[HSE06 (relaxed in HSE06) + transition-state theory with r²SCAN prefactors] vacant O site in amorphous In–Ga oxide (In:Ga = 2:1), realization no. 3 of the 180-atom cell (remark: a learned potential made the glass; not checked against measurements): log10 of the diffusion pre-exponential factor D0 in cm²/s, charge state +2, 100 to 400 °C = 0.1